Calculated properties

[r²SCAN ΔSCF] elemental silicon, substitutional In dopant complexed with an interstitial Na atom, charge 0, atom: Na with 9 Si at 2.54 to 2.81 Å and 1 In at 2.59 Å, part of the defect (remark: such values missed their lab check, which had only other elements; one k-point can split like atoms by about 0.3 eV): core-level Na 1s binding-energy shift (relative to interstitial Na at charge +1) = -0.46 eV, initial-state part of the Na 1s shift (relative to interstitial Na at charge +1) = -0.48 eV, final-state (screening) part of the Na 1s shift (relative to interstitial Na at charge +1) = 0.02 eV